amorphous Al78Y22 oxide by r²SCAN+rVV10 (remark: a learned potential made the glass; this method failed its lab check; its conductivities tend to be low) → Allen-Feldman thermal conductivity at 300 K 1.16 W/(m K), thermal diffusivity at 300 K 0.492 mm²/s
amorphous Ti76La24 oxide by r²SCAN+rVV10 (remark: a learned potential made the glass; this method failed its lab check; its conductivities tend to be low) → Allen-Feldman thermal conductivity at 300 K 0.952 W/(m K), thermal diffusivity at 300 K 0.384 mm²/s
glassy Al0.4Si0.3Y0.3O1.37N0.187 by r²SCAN+rVV10 (remark: a learned potential made the glass; this method failed its lab check; its conductivities tend to be low) → Allen-Feldman thermal conductivity at 300 K 0.902 W/(m K), thermal diffusivity at 300 K 0.414 mm²/s
glassy Si32Ge25Se43 by r²SCAN+rVV10 (remark: a learned potential made the glass; this method failed its lab check; its conductivities tend to be low) → Allen-Feldman thermal conductivity at 300 K 0.212 W/(m K), thermal diffusivity at 300 K 0.148 mm²/s
glassy 67ZnO-33SnO2 (mol%) by r²SCAN+rVV10 (remark: a learned potential made the glass; this method failed its lab check; its conductivities tend to be low) → Allen-Feldman thermal conductivity at 300 K 0.815 W/(m K), thermal diffusivity at 300 K 0.304 mm²/s
glassy As10Se90 by r²SCAN+rVV10 (remark: a learned potential made the glass; this method failed its lab check; its conductivities tend to be low) → Allen-Feldman thermal conductivity at 300 K 0.136 W/(m K), thermal diffusivity at 300 K 0.106 mm²/s
glassy 39Ta2O5-41.2TiO2-8.1Nb2O5-11.8SiO2 (mol%) by r²SCAN+rVV10 (remark: a learned potential made the glass; this method failed its lab check; its conductivities tend to be low) → Allen-Feldman thermal conductivity at 300 K 0.770 W/(m K), thermal diffusivity at 300 K 0.340 mm²/s
glassy Ge32Se68 by r²SCAN+rVV10 (remark: a learned potential made the glass; this method failed its lab check; its conductivities tend to be low) → Allen-Feldman thermal conductivity at 300 K 0.152 W/(m K), thermal diffusivity at 300 K 0.120 mm²/s
amorphous Al74Si26 oxide by r²SCAN+rVV10 (remark: a learned potential made the glass; this method failed its lab check; its conductivities tend to be low) → Allen-Feldman thermal conductivity at 300 K 1.21 W/(m K), thermal diffusivity at 300 K 0.543 mm²/s
glassy Ge40As25S35 by r²SCAN+rVV10 (remark: a learned potential made the glass; this method failed its lab check; its conductivities tend to be low) → Allen-Feldman thermal conductivity at 300 K 0.243 W/(m K), thermal diffusivity at 300 K 0.155 mm²/s
glassy 54.8Al2O3-41.3SiO2-4B2O3 (mol%) by r²SCAN+rVV10 (remark: a learned potential made the glass; this method failed its lab check; its conductivities tend to be low) → Allen-Feldman thermal conductivity at 300 K 1.17 W/(m K), thermal diffusivity at 300 K 0.528 mm²/s
amorphous Hf54Y24Al11Ti11 oxide by r²SCAN+rVV10 (remark: a learned potential made the glass; this method failed its lab check; its conductivities tend to be low) → Allen-Feldman thermal conductivity at 300 K 0.851 W/(m K), thermal diffusivity at 300 K 0.341 mm²/s
amorphous C56B35N9 at 2.720 g/cm³ by r²SCAN+rVV10 (remark: a learned potential made the glass; this method failed its lab check; its conductivities tend to be low) → Allen-Feldman thermal conductivity at 300 K 1.96 W/(m K), thermal diffusivity at 300 K 0.855 mm²/s
glassy 57ZrO2-21.8HfO2-17.6BaO-3.6Sc2O3 (mol%) by r²SCAN+rVV10 (remark: a learned potential made the glass; this method failed its lab check; its conductivities tend to be low) → Allen-Feldman thermal conductivity at 300 K 0.771 W/(m K), thermal diffusivity at 300 K 0.337 mm²/s
glassy 94.7SiO2-5.3B2O3 (mol%) by r²SCAN+rVV10 (remark: a learned potential made the glass; this method failed its lab check; its conductivities tend to be low) → Allen-Feldman thermal conductivity at 300 K 0.866 W/(m K), thermal diffusivity at 300 K 0.542 mm²/s
amorphous In67Si15Sn10Zn8 oxide by r²SCAN+rVV10 (remark: a learned potential made the glass; this method failed its lab check; its conductivities tend to be low) → Allen-Feldman thermal conductivity at 300 K 0.713 W/(m K), thermal diffusivity at 300 K 0.294 mm²/s
glassy 62HfO2-38SiO2 (mol%) by r²SCAN+rVV10 (remark: a learned potential made the glass; this method failed its lab check; its conductivities tend to be low) → Allen-Feldman thermal conductivity at 300 K 0.669 W/(m K), thermal diffusivity at 300 K 0.294 mm²/s
amorphous Ge17S83 by r²SCAN+rVV10 (remark: a learned potential made the glass; this method failed its lab check; its conductivities tend to be low) → Allen-Feldman thermal conductivity at 300 K 0.162 W/(m K), thermal diffusivity at 300 K 0.123 mm²/s
glassy 54.3TiO2-23.4WO3-16SiO2-6.4Nb2O5 (mol%) by r²SCAN+rVV10 (remark: a learned potential made the glass; this method failed its lab check; its conductivities tend to be low) → Allen-Feldman thermal conductivity at 300 K 0.819 W/(m K), thermal diffusivity at 300 K 0.370 mm²/s
glassy 56Ta2O5-44Sc2O3 (mol%) by r²SCAN+rVV10 (remark: a learned potential made the glass; this method failed its lab check; its conductivities tend to be low) → Allen-Feldman thermal conductivity at 300 K 0.839 W/(m K), thermal diffusivity at 300 K 0.348 mm²/s
glassy 57.7SiO2-39.2MgO-3.1Al2O3 (mol%) by r²SCAN+rVV10 (remark: a learned potential made the glass; this method failed its lab check; its conductivities tend to be low) → Allen-Feldman thermal conductivity at 300 K 1.06 W/(m K), thermal diffusivity at 300 K 0.490 mm²/s
glassy 68.4TiO2-26.3HfO2-5.3Y2O3 (mol%) by r²SCAN+rVV10 (remark: a learned potential made the glass; this method failed its lab check; its conductivities tend to be low) → Allen-Feldman thermal conductivity at 300 K 0.984 W/(m K), thermal diffusivity at 300 K 0.378 mm²/s
amorphous Ge8S83Se9 by r²SCAN+rVV10 (remark: a learned potential made the glass; this method failed its lab check; its conductivities tend to be low) → Allen-Feldman thermal conductivity at 300 K 0.149 W/(m K), thermal diffusivity at 300 K 0.111 mm²/s
glassy 63SiO2-19ZnO-18TiO2 (mol%) by r²SCAN+rVV10 (remark: a learned potential made the glass; this method failed its lab check; its conductivities tend to be low) → Allen-Feldman thermal conductivity at 300 K 0.774 W/(m K), thermal diffusivity at 300 K 0.404 mm²/s